DFT results

Compound	Symmetry	System	Theory	Remark	Result
intermetallic Fe₁₀SnPb	C2/m, monoclinic	-	MACE-MPA-0 (machine-learned potential)	-	bulk elastic modulus 155 GPa
TiPd2	I4/mmm	(001) surface, 8.6 Å film	PBEsol	-	E_surf 1.94 J m-2
intermetallic La₂Ni₂Ga	C2/c, monoclinic	indium dopant on a gallium site, substituted fraction x = 1/6	LDA	doubtful: it includes the strain energy of another functional's geometry	ΔE_sub 0.32 eV
tantalum niobium nitride (TaNbN₂)	P3m1, trigonal	oxygen dopant on a nitrogen site (site 3 of 8), 12.5% O substitution	HSE12s	-	DOS within ~0.4 eV of E_F 0.211 states/eV per atom
(1 0 0) intermetallic Nb₈Co surface	I4/mmm, tetragonal	4.8 Å thick layer	HISS	doubtful	work function φ 3.69 eV
zirconium titanium carbide (ZrTi₅C₆)	P4/mmm, tetragonal	neutral zirconium vacancy, 48-atom cell, μ_i = μ_i(pure element)	r2SCAN	-	E_form 8.94 eV
intermetallic Mg₃Zn₈Ga	Cm, monoclinic	neutral zinc vacancy (site 2 of 4), supercell size: 36 atoms	PBEsol	doubtful: the result may have an error that comes from the set-up or the analysis	mean radial displacement of the defect's first coordination shell (positive outward) -0.130 Å
(1 1 0) intermetallic Pd₂AuZn surface	Fm3̄m, cubic	11.0 Å thick layer	HSE03	-	theoretical VBM–CBM gap 0.00 eV